crystal, symmetry, case, functional, remark, result
molybdenum (Mo), "Im-3m, no. 229", "substitutional Ga on the Mo site at the 1/2⟨111⟩ edge dislocation, b = 1/2⟨111⟩, line direction ⟨112⟩, slip plane (110), defect spacing of 7.7 Å along the line", PBEsol, the same calculation in r2SCAN missed its lab check in other metals, binding energy to the dislocation (positive if they attract) 0.71 eV
adsorbate layer of SiH3 on NbSi2(10-12) with Si termination, -, slab area 1.53 × 10⁻¹⁴ cm² per cell, RPBE//rev-vdW-DF2, not checked against measurements; at best metastable in rev-vdW-DF2; lies above a mixture of thinner and denser layers in rev-vdW-DF2, "mean formation energy per adsorbate (9.1 per nm², against SiH4(g) and H2(g)) 0.41 eV"
"the aqueous cleavage of the Sn-O bond of Sn(OH)3-OIn(OH)2(H2O) (a cluster model of an oxide of In, Ga, Zn or Sn, such as IGZO or ITO) by H2O2 (keeping its O-O bond)", -, "3 further explicit waters, etchant at 1 mol/L, a path on which the metal first binds the new group", ωB97M-V/SMD//B3LYP-D4, "this method missed its lab check; includes the metal's uptake of water; the metal may hold too few waters; forms with a further bridge, which can be much lower, were left out", electronic energy of the product complex relative to the separated reactants -127.8 kJ/mol
CaZn11, "I41/amd, no. 141", crystal structure from r2SCAN, r2SCAN, -, ballistic conductance per area (across the (001) plane) 0.287 ×10¹⁵ S/m²; ballistic conductance per area (across the (100) plane) 0.335 ×10¹⁵ S/m²; ballistic conductance per area (across the (110) plane) 0.329 ×10¹⁵ S/m²; ballistic conductance per area (across the (101) plane) 0.314 ×10¹⁵ S/m²; ballistic conductance per area (across the (111) plane) 0.323 ×10¹⁵ S/m²
parallel bilayer of WS2 with its upper layer shifted 1/6 of the cell's long diagonal from AbA AbA stacking, -, "sites lettered from the bottom, anions in capitals, AbA BcB is at 1/3", r²SCAN+rVV10, not checked against measurements, energy relative to AbA BcB stacking 41.28 meV per unit cell; interlayer spacing between the facing atomic planes 3.474 Å; electrostatic potential step (vacuum above minus below) -8.7 mV
α-quartz silicon dioxide, -, "Al-on-Si substitution, charge +1, spin 1, about C2 symmetry, nucleus: Si with 4 O at 1.60 to 1.63 Å, 3.87 Å from the atom with the most spin, mean of 2 alike", HSE06, "HSE06, which gave the structure, may spread the hole too far; the isotropic part lacks core polarization", principal ²⁹Si hyperfine value (smallest in size) 1.58 MHz; principal ²⁹Si hyperfine value (middle in size) 2.31 MHz; principal ²⁹Si hyperfine value (largest in size) 2.35 MHz
zinc telluride (ZnTe), -, Si-on-Te substitution, G0W0@r²SCAN + r²SCAN+rVV10 relaxation energies, "spin-orbit coupling matters here, and is left out; not converged with the cell's size; not checked against measurements", transition level above valence band (-1/-2) 1.24 eV
nickel monoaluminide (NiAl), "Pm-3m, no. 221", "[010]-oriented step edge on the aluminum-terminated (100) face, (301) vicinal, 8.6 Å terraces, step height 1 layer, no reconstruction, 2nd-lowest-energy edge termination (PBEsol, midpoint μ), min. CN = 6 at Al, Al excess 0.5 atoms/period vs bulk + terraces", r²SCAN+rVV10 on rescaled PBEsol geometries, this method missed its lab check; may include a rearrangement that the flat terrace's cell can't make, "step formation energy per period (chemical potentials midway between the pure elements' limits) 635 meV; step formation energy per length (chemical potentials midway between the pure elements' limits) 222.2 meV/Å; step formation energy per period (Ni-rich, at pure Ni's chemical potential) 979 meV; step formation energy per period (Al-rich, at pure Al's chemical potential) 290 meV"
am-HfO2 with a surface OH concentration of 6.7 per nm², -, "O atom (bonded to Mo, and to Hf of the surface) of intact adsorbed MoO2Cl2, coverage 0.84 × 10¹⁴ cm⁻²", r²SCAN ΔSCF on r²SCAN+rVV10 geometries, "not checked against measurements; one small patch, and a learned potential made the glass", core-level O 1s binding-energy shift (relative to O bonded to Mo in gaseous MoO2Cl2) -2.85 eV; initial-state part of the O 1s shift (relative to O bonded to Mo in gaseous MoO2Cl2) -1.43 eV; final-state (screening) part of the O 1s shift (relative to O bonded to Mo in gaseous MoO2Cl2) -1.42 eV
amorphous Ta2O5 film surface with an areal OH density of 4.7/nm², -, "reaction O-H* + Hf(MeCp)2Me(OMe) → O-Hf(MeCp)2Me* + MeOH (Hf(MeCp)2Me(OMe) = methoxo(methyl)bis(methylcyclopentadienyl)hafnium), 1.27 nm² of surface per supercell", r²SCAN+rVV10, one patch of a glass that a learned potential made; the slab has a lower form, Bader charge of the reacting H atom at the transition state 0.66 e; Bader charge of the reacting Hf atom at the transition state 2.25 e
c-indium(III) oxide, -, "Bi-on-In substitution, 6-coordinate In site, mean In–O bond length 2.19 Å, spin-only moments 0 μB (charge +2) and 1 μB (charge +1), charge +2 in a higher-lying local minimum", HISS + one-dimensional multiphonon theory with HSE06 coupling, "from an extrapolated curve; near or past the s-wave limit, so it only shows fast capture; such values missed their lab check badly, and real capture can be far faster", direct multiphonon capture cross-section at 300 K (electron capture at charge +2) 5.3e-12 cm²
SiF2I2/t-MoSi2(112) (Si-terminated), -, -, rev-vdW-DF2, -, longest F-Si bond length within the adsorbate 1.60 Å; longest Si-I bond length within the adsorbate 2.44 Å